formula, system, theory, remark, result
OH⁻-mediated Si–O bond scission in the SiO2 model cluster Si(OH)3-OSiH3 in water, "no further explicit waters, etchant at 1 mol/L, associative path", ωB97M-V/SMD//B3LYP-D4, "this method missed its lab check; with so few waters the separated reactants lie too high, so the etchant seems too reactive", "free energy of the pre-reaction complex with respect to the isolated reactants at 25 °C -52.4 kJ/mol; relative Gibbs energy of TS1 (Si-O formation, 25 °C, separated reactants taken as zero) 0.4 kJ/mol; relative Gibbs energy of the intermediate adduct (25 °C, separated reactants taken as zero) -45.5 kJ/mol; free energy of the second transition state (Si–O bond breaking) relative to the isolated reactants at 25 °C -23.0 kJ/mol; relative free energy of the product complex (PC) at 25 °C, with the sum of the isolated reactants set to zero -48.2 kJ/mol"
silicon–carbon bond cleavage by the F⁻ ion in water for SiC or SiCO modeled as the cluster Si(CH2SiH3)F2-CH2SiH3, "3 further explicit waters, etchant at 1 mol/L, associative path", LC-ωPBE-D3(BJ)/SMD//B3LYP-D4, this method missed its lab check, "free energy of the pre-reaction complex with respect to the isolated reactants at 25 °C 34.6 kJ/mol; relative Gibbs energy of TS1 (Si-F formation, 25 °C, separated reactants taken as zero) 42.0 kJ/mol; relative Gibbs energy of the intermediate adduct (25 °C, separated reactants taken as zero) 27.7 kJ/mol; Gibbs energy of the second transition state relative to the separated reactants (Si-O forms, Si-C breaks and H transfer, 25 °C) 174.8 kJ/mol; relative free energy of the product complex (PC) at 25 °C, with the sum of the isolated reactants set to zero -63.5 kJ/mol"